Calculations on orthorhombic GeS with DD-RSH-CAM with spin-orbit coupling yield a theoretical energy gap of 1.7 eV. Experimentally, it has a band gap of 1.65 eV (orthorhombic, direct).
With DFT (r2SCAN), we obtain for Ba3Ag3Cd8 (#71) a theoretical density of 7.18 g/cm³, a decomposition energy ΔE_d (compound minus competing phases) of 21 meV/atom, a cohesive energy (E_coh) of 1.94 eV/atom and an electronic density of states at the Fermi level N(E_F) of 0.53 per eV per atom.
With DFT (r2SCAN), we obtain for the (210) surface of Pd2Ga (Pnma) a work function of 4.7 eV.
With DFT (r2SCAN), we obtain for In8S (#139) a theoretical density of 6.76 g/cm³, a cohesive energy (E_coh) of 2.52 eV/atom and an electronic density of states at the Fermi level N(E_F) of 0.37 per eV per atom.
Calculations on Ba11(CN2)2N6 (Pnn2) (temperature: 900, bands: hse06, carriers: holes, doping: 19) with strained cells' levels (r²SCAN, without spin-orbit coupling) yield a DP constant for holes of 0.8 eV.
With DFT (r2SCAN), we obtain for ScGeO (#129) a cell volume per atom of 16 Å³/atom.
Calculations on the InAlN2 (130) surface (#26) with DFT (r2SCAN) yield an E_surf of 1.9 J/m².
With DFT (r2SCAN), we obtain for CrPtAl (#194) a theoretical density of 10.31 g/cm³, a decomposition energy ΔE_d (compound minus competing phases) of 6 meV/atom, a cohesive energy (E_coh) of 4.99 eV/atom and an electronic density of states at the Fermi level N(E_F) of 0.33 per eV per atom.